Task: estimate the SOGGA result for orthorhombic ordered Ta₀.₅Nb₀.₅Mo (Pmmm) ((010) biaxial strain, ε = -1%).
Answer: density of states within about 0.2 eV of the Fermi energy 0.636 states/eV per atom, mean magnitude of the group velocity on the Fermi surface 7.114 10⁵ m/s, energy difference ΔE with respect to the unstrained lattice 3.614 meV atom⁻¹ and ⟨σ_∥⟩ (tension positive) -3.543 GPa

Q: What does HSE06 give for rhombohedral CuFe₃Si₄ (R3)?
A: The density of states within about 0.2 eV of the Fermi energy is 0.132 states/eV per atom, the spin polarization near E_F is 94.76 % and the maximum site-projected spin moment is 1.248 μ_B.

Q: What does PBEsol give for orthorhombic Ge₃La₂PdRh₂ (Amm2) (using the La₂Rh₂PdSi₃ cell parameters)?
A: The density of states within about 0.2 eV of the Fermi energy is 0.471 states/eV per atom.

Task: estimate the r²SCAN result for La2PdPtGe2N2 (P-4m2) (-0.8% uniaxial strain along [110]).
Answer: density of states within about 0.2 eV of the Fermi energy 0.392 states/eV per atom, energy difference ΔE with respect to the unstrained lattice 0.391 meV atom⁻¹ and applied uniaxial stress (σ > 0 for tension) -0.939 GPa